Calculated properties

Ru monomer at a B step, the kind with triangular microfacets, on Ru(0001) by PBEsol (remark: functionals disagree on its spin) => first-neighbour Ru distance at the step foot 2.47 angstrom, Bader charge at the foot of the step -0.07 e, magnitude of the Hirshfeld spin moment at the step's foot 0.00 Bohr magnetons